Crystal; Symmetry; Case; Theory; Remark; Result
surface-hydroxylated m-ZrO2(-111) (4.5 OH_br/nm²); -; "surface Zr atom (bonded to 7 O; 1.6 Å below the adsorbate-free surface's top heavy atom) beside intact adsorbed acetone, coverage 0.75 per nm²"; r2SCAN on r2SCAN+rVV10 geometries; a bond of the surface opens; "Bader charge of Zr (ground state) 2.65 e; Bader charge of Zr (with the core hole, counting its charge) 2.71 e"
beta-gallium sesquioxide; C2/m; In–Zr complex (In_Ga–Zr_Ga), charge +1, on the Ga site with 6 O at 1.94 to 2.07 Å, atom: Zr with 6 O at 2.02 to 2.19 Å, part of the defect; r2SCAN; -; Bader charge of Zr (ground state) 2.67 e